According to GGA-PBEsol, Rh2CoAs (I4/mmm, #139) (at the lattice parameters of Rh2CoSb) has a mean NN distance of 2.684 Å and a mean distance between the arsenic site and the 12 closest atoms of 2.720 Å.

According to PET-OMat-S (machine-learned potential), Ta2AsP (Imm2, #44) (33% unlike-species pairs, Imm2 ordering) has a ΔE relative to the Imm2 ordered structure (17% unlike pairs) of -1.228 meV per atom.

At the TM level, Zn2SiO4 (I4/mmm) shows an electron band mass of 0.30 m_0.

According to MACE-MPA-0 (machine-learned potential), CaMg2CrSe4 (Fmmm, #69) (remark: not the ground state) has a Debye temperature from elastic constants of 341.4 K.